DFT results

* Cd2ZnO3 in Cmc21: a search for surface states (r2SCAN) (remark: may differ on a face or cut of like energy) computed portion of the bandgap spanned by surface states 0.21 eV, computed extension of filled surface states into the gap from the valence band edge 0.21 eV, computed extent of unoccupied surface states into the band gap 0.00 eV